{"compound": "Ti6RuRh", "space_group": "I4/mmm", "system": "on the lattice of Zr6RuRh", "method": "GGA-PBEsol", "B0 [GPa]": 46}
{"compound": "Ba3SnO4", "space_group": "Amm2", "method": "DFT-LDA", "direction-averaged hole mass mh (harmonic mean) [m0]": 0.679}